Computed values

1. Pb3WO5BrCl (space group Cmcm), -1% biaxial strain in the (010) plane: PBE hole mass (harmonic mean over directions) 0.861 m_e, energy relative to the unstrained cell 1.034 meV/atom, mean in-plane stress, positive in tension -0.865 GPa
2. rhombohedral AlAs (aluminium arsenide) (space group R-3m, no. 166), in the AlSb lattice: PBEsol calculated band gap 0.00 eV [experimental value: unstrained AlAs (F-43m): band gap 2.13 eV (indirect)]
3. Sr3PdCrO6 (space group C2/c): PBE+U largest spin moment on one atom 3.660 μB
4. rhombohedral Al2YScO6 (space group R3, no. 146): PBE energy of formation -3.21 eV per atom
5. WMoS3Se (space group P3m1), +1% biaxial strain in the (0001) plane, other dimensions held: PBE+D3(BJ) calculated smallest direct gap 1.501 eV
6. monoclinic Ti4HCl (space group P2/m, no. 10): PBE volume 14.4 Å³ per atom
7. Mg2Cl3Br (space group P3m1): PBE+D3(BJ) static permittivity 5.7
8. trigonal MoWS2Te2 (space group P3m1, no. 156): PET-OMat-S+D3(BJ) (machine-learned potential) volume 20.7 Å³ per atom
9. hexagonal SbVS4 (space group P-6m2, no. 187): PBE+D3(BJ) energy of formation -0.40 eV per atom
10. orthorhombic InCo2ZrSc (space group Cmmm, no. 65): PBEsol calculated band gap 0.00 eV
11. hexagonal WHfN2 (space group P-6m2, no. 187): SCAN density of states within about 0.2 eV of the Fermi level 0.190 states/eV per atom, mean Fermi velocity 2.897 10⁵ m/s
12. monoclinic GeSi3O8 (space group C2/m, no. 12), P = 4 GPa: PBE+D3(BJ) hole mass (harmonic mean over directions) 1.233 m_e
13. ScIn2GaO6 (space group R3), -1.2% biaxial strain in the (0001) plane: PBE lattice constant a 5.321 Å, lattice constant c 14.59 Å, density 6.133 g/cm³, mean distance to the nearest neighbour 2.038 Å, shortest distance from Sc to its first shell of neighbours 2.057 Å, longest distance from Sc to its first shell of neighbours 2.190 Å
14. monoclinic Sn4S2TeSe (space group Pm, no. 6), (001) biaxial strain, ε = +1.2%: rVV10 (remark: doubtful: the k-points may have missed a band edge, or a crossing of bands) mean electron mass 0.36 electron masses
15. EuPd2Ag3 (space group P6322): PBE+U energy of formation -0.16 eV per atom
16. hcp palladium, +6.75% shear deformation between [1-100] and [0001]: MEAM (force field) lowest optical phonon at the zone centre (negative if imaginary) 85.32 cm⁻¹
17. tetragonal ZrHfBa2P4 (space group P4mm, no. 99), (001) biaxial strain, ε = -1%: PBEsol volume 27.2 Å³ per atom
18. orthorhombic NaBiS2 (sodium bismuth disulfide) (space group Fdd2, no. 43): PBE+D3(BJ) (remark: doubtful) energy of formation -0.88 eV per atom
19. K4CuAlF8 (space group C2/m), -2% biaxial strain in the (001) plane: PBEsol calculated smallest direct gap 1.792 eV
20. TaB2 (space group P63/mmc): rev-vdW-DF2 density of states within about 0.4 eV of the Fermi level 0.095 states/eV per atom
21. BaPbTi2O6 (space group Amm2), +1.5% biaxial strain in the (001) plane: PBE hole mass (harmonic mean over directions) 1.473 m_e, energy relative to the unstrained cell 5.566 meV/atom, mean in-plane stress, positive in tension 4.431 GPa
22. LuCu2Li (space group Fm-3m): PBEsol bulk modulus 70 GPa
23. orthorhombic V4ZrN5 (space group Immm, no. 71), in the ZrTi4N5 lattice: r2SCAN density of states within about 0.2 eV of the Fermi level 0.747 states/eV per atom
24. tetragonal Ru3CaSr2O9 (space group P4/mmm, no. 123): r2SCAN density of states within about 0.4 eV of the Fermi level 0.267 states/eV per atom, spin polarisation near the Fermi level -60.41 %